* CsMg₄As₃ (No. 123): vdW-DF3-opt1 hole mass (harmonic mean over directions) 0.474 m_e
* SrPbF₆ (strontium hexafluoroplumbate) (No. 225): r2SCAN (remark: doubtful) hole mass (harmonic mean over directions) 5.880 m_e
* CsSnH (Ama2): PBEsol hole mass (harmonic mean over directions) 1.523 m_e, shear modulus (Hill average) 6.21 GPa, Young's modulus (Hill average) 16.06 GPa, Poisson's ratio (Hill average) 0.293, longitudinal speed of sound in a polycrystal 2.221 km/s
* In₂Ga₅P₄As₃ (No. 8): PBEsol hole mass (harmonic mean over directions) 0.129 m_e
* BaSrS₂O₈ (No. 164): r2SCAN (remark: doubtful) hole mass (harmonic mean over directions) 2.841 m_e
* In₂Ga₃AlN₆ (No. 156): PBEsol hole mass (harmonic mean over directions) 0.470 m_e, shear modulus (Hill average) 82.22 GPa, Young's modulus (Hill average) 211.8 GPa, elastic constant C11 279.6 GPa, elastic constant C12 111.6 GPa
* vacancy-ordered double perovskite Rb2TeBr6 (Fm-3m): PBEsol hole mass (harmonic mean over directions) 1.435 m_e
* MgCd₂ZnS₄ (No. 6): PBEsol hole mass (harmonic mean over directions) 0.461 m_e, shear modulus (Hill average) 20.28 GPa, Young's modulus (Hill average) 55.01 GPa, highest zone-centre vibration of the computed cell 354.0 cm⁻¹, Poisson's ratio (Hill average) 0.356, longitudinal speed of sound in a polycrystal 4.730 km/s